## wurtzite CaO in which 8 Ca atoms are replaced by Zn, in 16 formula units, single quasirandom atomic arrangement, relaxed to σij = 0
HSE06 on r2SCAN+rVV10 geometries results
remark: not checked against measurements; the wurtzite cell's phonons weren't tested
energy relative to the rock-salt phase: -22.9 meV per formula unit